Compound  System  Theory  Remark  Energy of the transition state relative to the gas-phase reactant [eV]
reaction HCOOH* → HCO* + OH* on Ru(0001) precovered with 1.9 (Cp) per nm²  simulation cell of 1.59 nm² in the surface plane  r2SCAN+rVV10//rev-vdW-DF2  the same calculation in rev-vdW-DF2 missed its lab check on clean surfaces' barriers; any barrier to entering the layer is left out; a reactant or product has no intact minimum; the top lies below the separated reactants or products  -0.97
elementary step N₂H₄(ad) → NH₂NH(ad) + H(ad) on acac-modified Rh(111) (ligand density 1.9 nm⁻²)  1.57 nm² cell, acac: acetylacetonate  rev-vdW-DF2  this method missed its lab check on clean surfaces' barriers; the barrier may be too high, as the path starts above the reactants' lowest state; any barrier to entering the layer is left out  -0.76